the reaction HCOOH* → HCO* + OH* on Mo(110) precovered with 1.7 PhEt per nm², 1.75 nm² cell, PhEt: ethylbenzene
functional: RPBE//rev-vdW-DF2
remark: the search may have missed a lower arrangement of the layer; any barrier to entering the layer is left out
TS energy vs. gas-phase reactant: -0.10 eV